1. monoclinic GaAgBa₄S₆ [P2₁/c, monoclinic]: r2SCAN+rVV10 EFG Vzz (Ag) -5.98 ×10²¹ V/m², Ag quadrupolar asymmetry parameter ηQ 0.46, EFG Vzz (Ga) -0.74 ×10²¹ V/m², Ga quadrupolar asymmetry parameter ηQ 0.77, unsigned quadrupole coupling constant (QCC) of Ga 3.06 MHz, highest nuclear quadrupole resonance frequency of gallium 1.68 MHz